Simulation summary

At the r2SCAN+rVV10 level, isolated Co_ad on Ir(111) (biaxial tension, ε = 1.5%) shows a d_min(adatom–Ir) at the lowest-energy adsorption site of 2.43 angstrom, a vertical distance above the outermost atom of the clean surface, at the minimum-energy site of 1.79 angstrom, a net atomic charge from Bader analysis at the most stable site of 0.48 e, a magnitude of the adatom's Hirshfeld magnetic moment (spin only) at the lowest-energy site of 2.27 Bohr magnetons and a hcp-hollow energy minus fcc-hollow energy of -0.062 eV.